Formula; Space group; System; Functional; Remark; Result
InGaAl2N4; P-42m; -1% uniaxial strain along [100]; PET-OMat-S (machine-learned potential); -; "strain energy per atom 0.577 meV atom⁻¹; σ_uniaxial (tensile > 0) -1.568 GPa"
Cs2PbSnBr6; P4/mmm; +1.2% biaxial strain in the (110) plane; PET-OMat-S (machine-learned potential); -; "strain energy per atom 1.078 meV atom⁻¹; ⟨σ∥⟩ (tension positive) 0.341 GPa"
Cs3ZnBr5; I4/mcm, No. 140; -4.5% isotropic strain within the (001) plane; DFT-PBEsol; -; "strain energy per atom 8.289 meV atom⁻¹; ⟨σ∥⟩ (tension positive) -0.812 GPa"
BaSrTi2O6; P4/mmm; -0.75% uniaxial strain along [001]; rigid-ion Morse (force field); -; "strain energy per atom 0.341 meV atom⁻¹; σ_uniaxial (tensile > 0) -1.161 GPa"
alpha-stannous oxide; P4/nmm, No. 129; -0.75% isotropic strain within the (001) plane; PBE+D3; -; "strain energy per atom 1.051 meV atom⁻¹; ⟨σ∥⟩ (tension positive) -1.182 GPa"
Ba3HfSn2O9; P4/mmm, No. 123; uniaxial strain ε = +1% along [110]; DFT-PBEsol; -; "strain energy per atom 0.952 meV atom⁻¹; σ_uniaxial (tensile > 0) 2.384 GPa"
BSb (boron antimonide); -; nanosheet, biaxial in-plane strain ε = +1.2%; DFT (r2SCAN); -; "strain energy per atom 6.601 meV atom⁻¹; avg. in-plane σ2D (tension > 0) 1.528 N/m"
BaSrZr2O6; Pmm2, No. 25; -1.5% isotropic strain within the (001) plane; rigid-ion Morse (force field); doubtful; "strain energy per atom 9.425 meV atom⁻¹; ⟨σ∥⟩ (tension positive) -7.195 GPa"
hexagonal La2O3; P-3m1; -1.5% biaxial strain in the (0001) plane; DFT-PBEsol; -; "strain energy per atom 5.677 meV atom⁻¹; ⟨σ∥⟩ (tension positive) -3.762 GPa"
K2ClBr; R-3m; +1.6% biaxial strain in the (0001) plane, other dimensions held; MACE-MPA-0 (machine-learned potential); -; "strain energy per atom 2.123 meV atom⁻¹; ⟨σ∥⟩ (tension positive) 0.589 GPa"
GaAlNP; Pmm2, No. 25; +0.5% isotropic strain within the (010) plane; MACE-MPA-0 (machine-learned potential); -; "strain energy per atom 0.437 meV atom⁻¹; ⟨σ∥⟩ (tension positive) 0.917 GPa"
M′-type neodymium tantalate; -; +2% isotropic strain within the (010) plane; DFT-PBEsol; doubtful; strain energy per atom 17.46 meV atom⁻¹